Al4AuPd [R-3m], P = 7.5 GPa | PBEsol | volume: 16.6 Å³/atom
PdPtV6 [Pm-3] | PBEsol | volume: 13.4 Å³/atom
C2SiTi [P3m1], P3m1 configuration, 38% heteroatomic pairs | PBE | volume: 11.8 Å³/atom
Al3O6Sc [R-3] | MACE-MPA-0+D3(BJ) (machine-learned potential) (remark: without LO-TO splitting) | top optical phonon: 701 cm-1
BGaInN3 [Cm] | PBE | calculated band gap: 1.24 eV
As5SbSe2Te7 [P3m1] | r²SCAN+rVV10 | energy of formation: -0.02 eV/atom
BrCl2CsPb [P4/mmm], under biaxial strain of -1% in the (100) plane | LDA | volume: 34.7 Å³/atom
RbMnZrF7 [Cmcm] | PBE+U | energy of formation: -3.62 eV/atom
A15 SiTa3 [Pm-3n], uniaxial ε_[110] = +3%, ε⊥ = 0 | PBE | mean distance to the nearest neighbour: 2.655 Å | shortest distance from Ta to its first shell of neighbours: 2.563 Å | longest distance from Ta to its first shell of neighbours: 3.227 Å
Si2TaTi [R-3m], -3% equibiaxial strain in (0001), other strain components zero | RPBE | density of states within about 0.2 eV of the Fermi level: 0.546 states/eV per atom | mean Fermi velocity: 4.307 10⁵ m/s
NbMo [R-3m] | rev-vdW-DF2 (remark: doubtful: it includes the strain energy of another functional's geometry) | energy relative to the Cmmm order: -9.651 meV/atom
W3MoSe8 [Pmm2], +1.5% biaxial strain in the (010) plane | PET-OMAD-S+D3(BJ) (machine-learned potential) | volume: 19.2 Å³/atom